DFT results

| Compound | Symmetry | measured | Method | Computed band gap [eV] |
|---|---|---|---|---|
| tantalum(V) oxide (Ta2O5) | C2 | Ta2O5 (phase not stated): band gap 3.9 eV | hybrid DFT (HSE06) | 3.80 |
| K2Sn2O3 | I213 | - | hybrid DFT (HSE06) | 1.75 |
| K3BeZn2Sb3 | P-62m | - | DFT (r2SCAN) | 0.95 |
| KBaScF6 | P3 | - | hybrid DFT (HSE06) | 9.29 |
| SrHfZrSnO6 | R3 | - | hybrid DFT (HSE06) | 4.17 |
| Na2LiAlF6 | P21/c | - | PBE0 | 10.55 |
| Cs2PoSe3 | Cm | - | r2SCAN+rVV10 | 1.88 |
| AlB | P63/mmc | - | r2SCANh | 0.00 |